| crystal | space group | system | theory | calculated electronic band gap [eV] | measured |
|---|---|---|---|---|---|
| Pb₃CdTe₄ | R3̄m, No. 166 | -2.4% biaxial strain in the (0001) plane | hybrid DFT (HSE06) | 0.46 | - |
| CuNbO₃ | P2₁/c, No. 14 | +1% biaxial strain in the (001) plane | WC | 0.80 | unstrained CuNbO3 (C2/m): band gap = 2.0 eV (approximate value) |